Calculated properties

## ordered MoSe$_{0.25}$Te$_{1.75}$ [P3m1], -1% [1-100] uniaxial strain
rev-vdW-DF2 results
length of lattice vector a: 3.493 Å
lattice constant c: 28.01 Å
D$_{calc}$: 7.559 g cm⁻³
average distance from each atom to its closest neighbor: 2.701 Å
minimum distance from Mo to its nearest neighbors: 2.569 Å
first-shell Mo bond distance (max.): 2.743 Å

## HfTaC$_{2}$ [P4/mmm]
AM05 results
volume per atom: 11 Å³/atom

## ordered Sc$_{0.5}$Ga$_{0.5}$N [P3m1], under 5 GPa
DFT-PBEsol results
average electron effective mass: 0.22 m₀

## cubic barium zirconate [Pm-3m], under 6 GPa
SevenNet-0 (machine-learned potential) results
lowest zone-center optical phonon frequency (negative if imaginary): 100.1 cm^-1

## NbCo [P-6m2]
DFT (LDA) results
DOS within ~0.2 eV of E$_{F}$: 1.404 states/eV per atom
⟨v$_{F}$⟩: 3.195 10⁵ m/s
DOS spin polarization near E$_{F}$: -1.86 %
largest atomic spin magnetic moment: 0.361 μ_B

## ordered CuCl$_{0.5}$Br$_{0.5}$ [R-3m]
DFT (LDA) results
single-crystal elastic constant C33: 98.07 GPa
single-crystal elastic constant C44: 15.31 GPa
Poisson's ratio from the Hill-averaged bulk and shear moduli: 0.412
longitudinal acoustic velocity (polycrystalline average): 4.060 km/s
transverse wave speed c$_{T}$ in a polycrystalline solid: 1.571 km/s
Debye temperature from elastic constants: 209.6 K

## BaMnSO$_{2}$ [P4/mmm]
DFT-r2SCAN results
remark: doubtful: the average over energy may be far from the value at the Fermi level itself, and can even change the other way
DOS within ~0.4 eV of E$_{F}$: 0.282 states/eV per atom

## KMnBO$_{3}$ [P6$_{3}$/mmc]
PBE+U results
volume per atom: 12 Å³/atom

## Bi3SbTe6, sheet, +2% uniaxial strain along a shortest lattice vector, other dimensions held
HSE06@PBE results
EA: 4.4 eV

## ZrSi$_{2}$N$_{4}$ [R3m], (0001)-plane biaxial strain: +3.6%, cell clamped out of plane
GFN1-xTB (tight binding) results
remark: doubtful: it relaxed to a cell whose proportions differ from the given one's by over 8%
calculated band gap E$_{g}$: 1.2 eV

## Ba$_{2}$LaPaO$_{6}$ [Fm-3m]
MACE-MPA-0 (machine-learned potential) results
single-crystal elastic constant C11: 204.9 GPa
single-crystal elastic constant C12: 66.40 GPa
single-crystal elastic constant C44: -6.11 GPa

## K$_{2}$NiO$_{2}$ [I4/mmm], (001)-plane biaxial strain: -3%, cell clamped out of plane
PET-OMat-S (machine-learned potential) results
ΔE vs. the undeformed cell: 7.488 meV atom⁻¹
average in-plane normal stress (+ tensile, − compressive): -2.112 GPa

## In4PN3 [P-43m]
AM05 results
volume per atom: 18 Å³/atom

## ordered Mg$_{0.375}$Cd$_{0.5}$Hg$_{0.125}$Se [Pm], -2% equibiaxial strain in (010)
DFT (LDA) results
harmonic average of the effective mass of holes over crystal directions: 0.261 m₀
ΔE vs. the undeformed cell: 4.614 meV atom⁻¹
average in-plane normal stress (+ tensile, − compressive): -1.272 GPa

## PbCaHf$_{2}$O$_{6}$ [P4/mmm], under 3 GPa
DFT-PBE results
average electron effective mass: 0.62 m₀

## Hf3NbO8 [P4/mmm]
DFT-r2SCAN results
remark: doubtful
DOS within ~0.4 eV of E$_{F}$: 0.304 states/eV per atom